CoIr2Zn (P4mm, no. 99) by DFT-PBEsol -> density ρ 16.33 g/cm^3, avg. NN distance rNN 2.572 Å, length of lattice vector a 2.695 Å, lattice parameter c 7.120 Å, Ir-site bond length averaged over the 12 nearest neighbours 2.661 Å
AsCuSeTe (R-3m, no. 166) by r2SCAN+D3(BJ) -> density ρ 6.337 g/cm^3, avg. NN distance rNN 2.610 Å, length of lattice vector a 3.977 Å, lattice parameter c 39.60 Å, As-site bond length averaged over the 3 nearest neighbours 2.636 Å
K2O (P42/mnm) by DFT-PBEsol -> density ρ 2.052 g/cm^3, avg. NN distance rNN 2.635 Å, length of lattice vector a 6.054 Å, lattice parameter c 4.159 Å, K-site bond length averaged over the 3 nearest neighbours 2.644 Å [lab value: K2O (phase not stated): density 2.32 g/cm³ (293 K, cubic)]
silicon(IV) selenide (SiSe2) (P-3m1, no. 164) by rev-vdW-DF2 -> density ρ 4.758 g/cm^3, avg. NN distance rNN 2.485 Å, length of lattice vector a 3.503 Å, lattice parameter c 6.110 Å, minimum Si–neighbor distance d_min 2.485 Å [lab value: SiSe2 (phase not stated): density 3.665 g/cm³]
CuIn2Sb (Amm2, no. 38) by DFT-PBEsol -> density ρ 6.888 g/cm^3, avg. NN distance rNN 2.608 Å, length of lattice vector a 4.215 Å, lattice parameter b 4.979 Å, lattice parameter c 9.534 Å, Cu-site bond length averaged over the 6 nearest neighbours 2.623 Å
Cu3F8Te (C222, no. 21) by DFT-PBEsol -> density ρ 4.314 g/cm^3, avg. NN distance rNN 2.044 Å, length of lattice vector a 5.559 Å, lattice parameter b 9.892 Å, lattice parameter c 6.584 Å, Cu-site bond length averaged over the 6 nearest neighbours 2.192 Å
Gd2InNi2 (P4/mbm, no. 127) by DFT-PBEsol -> density ρ 9.314 g/cm^3, avg. NN distance rNN 2.695 Å, length of lattice vector a 7.308 Å, lattice parameter c 3.650 Å, mean first-shell distance at the Ni site 2.493 Å
Cd2CuInSe4 (I-42m, no. 121) by DFT-PBEsol -> density ρ 5.707 g/cm^3, avg. NN distance rNN 2.489 Å, length of lattice vector a 5.914 Å, lattice parameter c 11.97 Å, Cu-site bond length averaged over the 4 nearest neighbours 2.403 Å